Calculated properties

BaRh2Zn3 (P6/mmm) by SevenNet-0 (machine-learned potential) (remark: doubtful: it relaxed to a cell whose proportions differ from the given one's by over 8%) -> volume 19.7 Å³ per atom
K4NiP2S8 (#2) by r2SCAN -> volume 26.1 Å³ per atom